1. tetragonal MgLaCa (#107): GGA-PBEsol crystal density 3.450 g cm⁻³, mean nearest-neighbour distance 3.399 Å, lattice constant a 3.673 Å, c 14.51 Å, average distance from the Mg site to its 8 nearest neighbors 3.401 Å
2. tetragonal IrCoTa$_{2}$Si$_{2}$ (#115): HSE crystal density 11.74 g cm⁻³, mean nearest-neighbour distance 2.466 Å, lattice constant a 4.045 Å, c 11.57 Å, mean distance between the Ta site and its first-shell neighbors 2.698 Å
3. trigonal Ge$_{2}$Sb$_{2}$Se$_{5}$ (#156): r2SCAN+rVV10 crystal density 5.870 g cm⁻³, mean nearest-neighbour distance 2.742 Å, lattice constant a 3.911 Å, c 33.47 Å
4. AsSeI (C2/m): rVV10 crystal density 5.052 g cm⁻³, mean nearest-neighbour distance 2.730 Å, lattice constant a 13.90 Å, lattice constant b 3.986 Å, c 6.884 Å, β (conventional cell) 104.6 degrees
5. Hf6Ga2B (P4/mmm): r²SCAN crystal density 11.82 g cm⁻³, mean nearest-neighbour distance 2.609 Å, lattice constant a 4.466 Å, c 8.601 Å, average distance from the B site to its 6 nearest neighbors 2.250 Å
6. Zn4Ga2N (I41/amd): r²SCAN crystal density 6.763 g cm⁻³, mean nearest-neighbour distance 2.277 Å, lattice constant a 4.166 Å, c 23.49 Å, mean distance between the Zn site and its first-shell neighbors 2.121 Å
7. monoclinic Hf$_{3}$Si$_{5}$Ge (#5): r²SCAN crystal density 8.486 g cm⁻³, mean nearest-neighbour distance 2.664 Å, lattice constant a 4.960 Å, lattice constant b 8.614 Å, c 6.856 Å, β (conventional cell) 90.04 degrees
8. MnFe3PdNi3 (Imm2): GGA-PBEsol crystal density 9.065 g cm⁻³, mean nearest-neighbour distance 2.494 Å, lattice constant a 3.589 Å, lattice constant b 3.602 Å, c 14.31 Å, average distance from the Pd site to its 12 nearest neighbors 2.573 Å
9. tetragonal Cr$_{2}$NbZrGe$_{2}$ (#99): r²SCAN crystal density 7.705 g cm⁻³, mean nearest-neighbour distance 2.569 Å, lattice constant a 3.663 Å, c 6.961 Å, average distance from the Cr site to its 8 nearest neighbors 2.548 Å
10. rhombohedral GaFe$_{6}$Si (#166): r²SCAN crystal density 7.723 g cm⁻³, mean nearest-neighbour distance 2.418 Å, lattice constant a 4.055 Å, c 19.61 Å, average distance from the Ga site to its 14 nearest neighbors 2.649 Å
11. monoclinic AlAsSe (#11): HSE06+D3 crystal density 3.722 g cm⁻³, mean nearest-neighbour distance 2.424 Å, lattice constant a 6.491 Å, lattice constant b 3.701 Å, c 7.102 Å, β (conventional cell) 108.9 degrees
12. MnCoNiAu6 (Cm): r²SCAN crystal density 15.69 g cm⁻³, mean nearest-neighbour distance 2.702 Å, lattice constant a 8.833 Å, lattice constant b 4.036 Å, c 8.453 Å, β (conventional cell) 107.9 degrees